First-principles data

AgSn2Te3 [P-3m1] | r2SCAN, for its lowest face | surface energy: 0.24 J m⁻² | WF: 4.73 eV
AuZnGa intermetallic [F-43m] | r2SCAN, for its lowest face | surface energy: 0.79 J m⁻² | WF: 4.29 eV
Pt₂Al intermetallic [Pmma] | r2SCAN, for its lowest face | surface energy: 1.75 J m⁻² | WF: 5.17 eV
La2Sb [I4/mmm] | r2SCAN+rVV10, for its lowest face | surface energy: 0.80 J m⁻² | WF: 2.40 eV